bare (0001) face of ruthenium, reaction Cu(hfac)2 → Cu(hfac)* + hfac* (Cu(hfac)2 = bis(hexafluoroacetylacetonato)copper) at a full inhibitor layer of aniline (bound by aniline → C6H6N* + ½ H2; 1.9 per nm²), 1.57 nm² cell
functional: optB88-vdW//r2SCAN+rVV10
remark: not checked against measurements; from a constrained structure, not a true saddle
energy of the transition state with respect to the separated reactants: -2.57 eV
TS energy on the inhibited surface relative to that on the uninhibited surface, each at its best site: 1.26 eV

amorphous HfO2 with 6.7 OH per nm², reaction O-H* + HfCpCl3 → O-Hf(C5H5)Cl2* + HCl (HfCpCl3 = trichloro(cyclopentadienyl)hafnium) at a full inhibitor layer of acetylacetone (enol) (bound by Hacac + OH* → C5H7O2* + H2O; 3.3 per nm²), 1.19 nm² cell
functional: ωB97M-V//r2SCAN+rVV10
remark: not checked against measurements; a surface atom is drawn up, over an unknown barrier; an unconfirmed saddle; one patch of a glass that a learned potential made
energy of the transition state with respect to the separated reactants: 1.68 eV
TS energy on the inhibited surface relative to that on the uninhibited surface, each at its best site: 2.85 eV

OH-terminated amorphous SiO₂ (4.1 OH nm⁻²), reaction O-[C3H9Si]* + Cu(hfac)2 → O-Cu(hfac)* + [C3H9Si]hfac (Cu(hfac)2 = bis(hexafluoroacetylacetonato)copper) at a full inhibitor layer of (dimethylamino)trimethylsilane (bound by SiMe3(NMe2) + H* → SiC3H9* + C2H7N; 2.8 per nm²), less one molecule per cell,, 1.45 nm² cell
functional: optB88-vdW//r2SCAN+rVV10
remark: not checked against measurements; from a constrained structure, not a true saddle; one patch of a glass that a learned potential made; the slab has a lower form
energy of the transition state with respect to the separated reactants: 0.98 eV
ETS − EIS, with the adsorbed state as initial state (IS): 2.28 eV

OH-terminated amorphous Al₂O₃ (7.2 OH nm⁻²), reaction O-H* + MoO2Cl2 → O-MoO2Cl* + HCl at a full inhibitor layer of (dimethylamino)dimethyl(3,3,3-trifluoropropyl)silane (bound by SiMe2(C2H4CF3)(NMe2) + H* → SiC5H10F3* + C2H7N; 1.8 per nm²), less one molecule per cell,, 1.11 nm² cell
functional: ωB97M-V//r2SCAN+rVV10
remark: not checked against measurements; one patch of a glass that a learned potential made; the slab has a lower form
energy of the transition state with respect to the separated reactants: -0.48 eV
ETS − EIS, with the adsorbed state as initial state (IS): 0.97 eV
ΔE, separated reactants → adsorbed products: -0.86 eV
ΔEr for non-interacting reactants going to non-interacting products: -0.70 eV

bare W(110), reaction MoCl5 → MoCl4* + Cl* at a full inhibitor layer of phenylphosphonic acid (bound by PhPO3H2 → PC6H6O3* + ½ H2; 2.0 per nm²), 1.48 nm² cell
functional: r2SCAN+rVV10
remark: not checked against measurements; from a constrained structure, not a true saddle
energy of the transition state with respect to the separated reactants: -0.27 eV
TS energy on the inhibited surface relative to that on the uninhibited surface, each at its best site: 6.49 eV

β-Si3N4(0001) with 6.0 OH and 6.0 NH per nm², carrying the product of O-H* + Ru(EtCp)(dmpd) → O-Ru(EtCp)* + Hdmpd, reaction Ru(EtCp)* + H2 → RuH(EtCp)* + H* (with that H on an atom that held the fragment), 1.50 nm² cell
functional: r2SCAN+rVV10
remark: not checked against measurements; the reference surface relaxed to a lower form; the slab has a lower form
energy of the transition state with respect to the separated reactants: 0.69 eV
ΔE, separated reactants → adsorbed products: 0.02 eV

bare TiN(100), reaction MoCl5 → MoCl4* + Cl* at a full inhibitor layer of 2,2,6,6-tetramethyl-3,5-heptanedione (enol) (bound by Hthd → C11H19O2* + ½ H2; 1.7 per nm²), less one molecule per cell,, 1.78 nm² cell
functional: rev-vdW-DF2//r2SCAN+rVV10
remark: not checked against measurements; its electronic state is in doubt
energy of the transition state with respect to the separated reactants: -4.97 eV
ETS − EIS, with the adsorbed state as initial state (IS): 0.84 eV
TS energy on the inhibited surface relative to that on the uninhibited surface, each at its best site: -0.14 eV
ΔE, separated reactants → adsorbed products: -5.78 eV

pristine NiSi(010) in the Pnma setting, where b is the smallest lattice parameter, reaction MoO2Cl2 → MoOCl2* + O*, 1.13 nm² cell
functional: r2SCAN+rVV10
remark: this method missed its lab check on barriers; other bonds change too; the slab has a lower form
energy of the transition state with respect to the separated reactants: -2.45 eV

bare (111) face of copper, reaction CoCp(CO)2 → Co(C5H5)(CO)* + CO* (CoCp(CO)2 = dicarbonyl(cyclopentadienyl)cobalt) at a full inhibitor layer of butanethiol (bound by BuSH → C4H9S* + ½ H2; 6.1 per nm²), less one molecule per cell,, 1.48 nm² cell
functional: r2SCAN+rVV10
remark: not checked against measurements; the top may be a constrained point on the way into the layer
energy of the transition state with respect to the separated reactants: 0.93 eV
ETS − EIS, with the adsorbed state as initial state (IS): 1.43 eV
TS energy on the inhibited surface relative to that on the uninhibited surface, each at its best site: 2.00 eV

GaN(0001) with 3/4 ML OH and 1/4 ML H₂O on the top-layer Ga atoms, reaction O-H* + Hf(NMe2)4 → O-Hf(NMe2)3* + HNMe2 (with further changes of bonds; Hf(NMe2)4 = tetrakis(dimethylamido)hafnium), 1.05 nm² cell
functional: optB88-vdW//r2SCAN+rVV10
remark: r2SCAN+rVV10 missed its lab check on barriers; a lower path may exist; the polar slab has an unscreened field; the slab has a lower form
energy of the transition state with respect to the separated reactants: -0.84 eV

hydrogen-terminated silicon (110) surface with one H atom on each topmost Si, reaction MoOCl4 → MoOCl3* + Cl* (opening one of the surface's Si-Si bonds), 1.25 nm² cell
functional: HSE06-D3(BJ)//r2SCAN+rVV10
remark: r2SCAN+rVV10 missed its lab check on barriers; a higher saddle may lie on the way; a spin crossing wasn't calculated; an approximate top, which may be no true saddle; its electronic state is in doubt
energy of the transition state with respect to the separated reactants: 0.75 eV

OH-terminated disordered RuO₂ layer on Ru(0001) at 3.8 OH/nm², modelling native ruthenium oxide, reaction O-H* + HfCp2Cl2 → O-Hf(C5H5)2Cl* + HCl (HfCp2Cl2 = dichlorobis(cyclopentadienyl)hafnium), 1.57 nm² cell
functional: optB88-vdW//r2SCAN+rVV10
remark: r2SCAN+rVV10 missed its lab check on barriers; a lower path may exist; its electronic state is in doubt; one patch of a glass that a learned potential made
energy of the transition state with respect to the separated reactants: -0.80 eV